amorphous In-Zn oxide (In:Zn = 5:1), In atom (bonded to 5 O at 2.02 to 2.36 Å), defect-free, quenched sample 4 by HSE06 on r²SCAN geometries (remark: such values missed their lab check, which had only other elements; a learned potential made the glass; the sign means little, as η is near 1) → quadrupole coupling constant C_Q of ¹¹⁵In 344 MHz
a-InGaZnO (In:Ga:Zn = 3:1:1), In atom (bonded to 6 O at 2.08 to 2.32 Å) (the 2nd highest in coupling of 3 such), undefected host, quenched structure no. 5 by DFT (r2SCAN) (remark: such values missed their lab check, which had only other elements; a learned potential made the glass) → quadrupole coupling constant C_Q of ¹¹⁵In -203 MHz, η_Q 0.78
amorphous indium zinc oxide with an atomic In:Zn ratio of 1:2, In atom (neighbours O at 2.14, 2.16, 2.20, 2.23 and 2.25 Å; H at 1.90 Å; nearest metal Zn at 3.00 Å; 1.9 Å from the defect) at an O vacancy holding one H (charge +1; as H on metal; the missing O was bonded to 2 In and 2 Zn; nearest metals Zn at 1.9 Å, In at 2.0 Å, Zn at 2.3 Å, In at 2.4 Å and Zn at 3.3 Å) by DFT (r2SCAN) (remark: such values missed their lab check, which had only other elements; a learned potential made the glass) → quadrupole coupling constant C_Q of ¹¹⁵In -69 MHz, η_Q 0.67
a-InGaZnO (In:Ga:Zn = 10:1:1), In atom (neighbours O at 2.07, 2.12, 2.15 and 2.16 Å; H at 1.89 Å; nearest metal In at 3.30 Å; 1.9 Å from the defect) at an O vacancy holding one H (charge -1; as H on metal; the missing O was bonded to 3 In and 1 Ga; nearest metals In at 1.8 Å, Ga at 1.9 Å, In at 2.4 Å, In at 2.8 Å and In at 3.4 Å) by LAK on r²SCAN geometries (remark: such values missed their lab check, which had only other elements; a learned potential made the glass; it may ionize in a larger cell; metals trap two of the electrons, and in HSE06 such forms are almost never as stable as charge +1; the sign means little, as η is near 1) → quadrupole coupling constant C_Q of ¹¹⁵In -230 MHz, η_Q 0.93
amorphous In-Zn oxide (In:Zn = 2:1), In atom (neighbours O at 2.04, 2.05, 2.15, 2.31 and 2.34 Å; nearest metal In at 3.32 Å; 2.58 Å from the defect) at interstitial H (charge +1; as a hydroxyl; nearest metals In at 2.6 Å, In at 2.7 Å, In at 2.8 Å, In at 2.9 Å and In at 3.0 Å) by HSE06 on r²SCAN geometries (remark: such values missed their lab check, which had only other elements; a learned potential made the glass; the sign means little, as η is near 1) → quadrupole coupling constant C_Q of ¹¹⁵In -419 MHz, η_Q 0.99
amorphous In-Ga oxide (In:Ga = 2:1), In atom (bonded to 7 O; to 6 O without the defect; 3.66 Å from the defect) at interstitial H (charge -1; as a hydroxyl; nearest metals Ga at 2.5 Å, In at 2.7 Å, In at 2.8 Å, In at 3.0 Å and In at 3.1 Å) by DFT (r2SCAN) (remark: such values missed their lab check, which had only other elements; a learned potential made the glass; it may ionize in a larger cell; metals trap two of the electrons, and in HSE06 such forms are almost never as stable as charge +1; includes a lasting rearrangement of the glass) → quadrupole coupling constant C_Q of ¹¹⁵In 156 MHz, η_Q 0.74
a-InGaZnO (In:Ga:Zn = 3:2:1), In atom (bonded to 5 O at 2.11 to 2.15 Å), undefected host, quenched structure no. 3 by HSE06 on r²SCAN geometries (remark: such values missed their lab check, which had only other elements; a learned potential made the glass) → quadrupole coupling constant C_Q of ¹¹⁵In -168 MHz
amorphous indium gallium oxide with an atomic In:Ga ratio of 1:2, In atom (bonded to 5 O; 3.67 Å from the defect) at interstitial H (charge -1; as a hydroxyl; nearest metals Ga at 2.3 Å, Ga at 2.4 Å, Ga at 2.6 Å, Ga at 3.0 Å and In at 3.3 Å) by HSE06 on r²SCAN geometries (remark: such values missed their lab check, which had only other elements; a learned potential made the glass; metals trap two of the electrons, and in HSE06 such forms are almost never as stable as charge +1) → quadrupole coupling constant C_Q of ¹¹⁵In 212 MHz
amorphous indium gallium oxide with an atomic In:Ga ratio of 3:1, In atom (bonded to 5 O; to 6 O without the defect; 2.61 Å from the defect) at an O vacancy (charge +2; the missing O was bonded to 4 In; nearest metals In at 2.1 Å, In at 2.2 Å, In at 2.4 Å, In at 2.6 Å and In at 3.5 Å) by DFT (r2SCAN) (remark: such values missed their lab check, which had only other elements; a learned potential made the glass; the structure isn't a minimum in HSE06) → quadrupole coupling constant C_Q of ¹¹⁵In 357 MHz, η_Q 0.55
amorphous In-Zn oxide (In:Zn = 1:1), In atom (bonded to 5 O; 3.21 Å from the defect) at interstitial H (charge -1; as H on metal; nearest metals Zn at 1.6 Å, In at 1.9 Å, Zn at 2.2 Å, In at 3.2 Å and In at 3.2 Å) by HSE06 on r²SCAN geometries (remark: such values missed their lab check, which had only other elements; a learned potential made the glass; usually not the lowest form at this charge; the sign means little, as η is near 1) → quadrupole coupling constant C_Q of ¹¹⁵In -170 MHz
a-InGaZnO (In:Ga:Zn = 4:1:1), In atom (bonded to 4 O; to 5 O without the defect; 2.04 Å from the defect) at an O vacancy with one H 2.5 Å away (charge -1; as H on metal; the missing O was bonded to 4 In; the metals nearest to the vacant site are In at 1.9 Å, In at 2.0 Å, In at 2.0 Å, In at 2.4 Å and In at 3.7 Å) by DFT (r2SCAN) (remark: such values missed their lab check, which had only other elements; a learned potential made the glass; the structure isn't a minimum in HSE06; it may ionize in a larger cell; metals trap two of the electrons, and in HSE06 such forms are almost never as stable as charge +1; includes a lasting rearrangement of the glass) → quadrupole coupling constant C_Q of ¹¹⁵In 193 MHz, η_Q 0.33
a-InGaZnO (In:Ga:Zn = 2:3:1), In atom (bonded to 6 O at 2.08 to 2.41 Å) (the lower in coupling of 2 such), undefected host, quenched structure no. 5 by DFT (r2SCAN) (remark: such values missed their lab check, which had only other elements; a learned potential made the glass) → quadrupole coupling constant C_Q of ¹¹⁵In -255 MHz, η_Q 0.75
amorphous indium zinc oxide with an atomic In:Zn ratio of 1:3, In atom (bonded to 5 O; to 4 O without the defect; 3.93 Å from the defect) at interstitial H (charge -1; as H on metal; nearest metals Zn at 1.6 Å, Zn at 1.7 Å, Zn at 2.8 Å, Zn at 3.1 Å and Zn at 3.2 Å) by HSE06 on r²SCAN geometries (remark: such values missed their lab check, which had only other elements; a learned potential made the glass; usually not the lowest form at this charge; includes a lasting rearrangement of the glass) → quadrupole coupling constant C_Q of ¹¹⁵In -228 MHz
amorphous-phase In₂O₃, In atom (bonded to 5 O; 3.15 Å from the defect) at interstitial H (charge -1; as H on metal; nearest metals In at 2.1 Å, In at 2.2 Å, In at 2.4 Å, In at 2.5 Å and In at 3.2 Å) by DFT (r2SCAN) (remark: such values missed their lab check, which had only other elements; a learned potential made the glass; usually not the lowest form at this charge; includes a lasting rearrangement of the glass) → quadrupole coupling constant C_Q of ¹¹⁵In 106 MHz, η_Q 0.81
amorphous indium gallium oxide with an atomic In:Ga ratio of 1:1, In atom (bonded to 5 O; 2.65 Å from the defect) at interstitial H (charge +1; as a hydroxyl; nearest metals Ga at 2.5 Å, In at 2.6 Å, In at 2.9 Å, Ga at 3.1 Å and Ga at 3.2 Å) by HSE06 on r²SCAN geometries (remark: such values missed their lab check, which had only other elements; a learned potential made the glass) → quadrupole coupling constant C_Q of ¹¹⁵In 265 MHz
low-density amorphous InGaZnO₄ (5.24 g/cm³), In atom (bonded to 5 O; 3.28 Å from the defect) at an O vacancy holding one H (charge -1; as H on metal; the missing O was bonded to 1 In, 1 Ga and 1 Zn; nearest metals Ga at 1.5 Å, Zn at 1.7 Å, In at 2.3 Å, Zn at 3.0 Å and Zn at 3.3 Å) by LAK on r²SCAN geometries (remark: such values missed their lab check, which had only other elements; a learned potential made the glass; it may ionize in a larger cell; metals trap two of the electrons, and in HSE06 such forms are almost never as stable as charge +1) → quadrupole coupling constant C_Q of ¹¹⁵In -154 MHz
a-InGaZnO (In:Ga:Zn = 5:1:6), In atom (bonded to 5 O; 3.42 Å from the defect) at interstitial H (charge +1; as a hydroxyl; nearest metals In at 2.5 Å, In at 2.6 Å, In at 2.7 Å, Ga at 2.7 Å and Zn at 3.0 Å) by HSE06 on r²SCAN geometries (remark: such values missed their lab check, which had only other elements; a learned potential made the glass) → quadrupole coupling constant C_Q of ¹¹⁵In -146 MHz